HfBr2F2 (P4/mmm) by r2SCAN+rVV10 => total magnetic moment per atom 0.00 Bohr magnetons per atom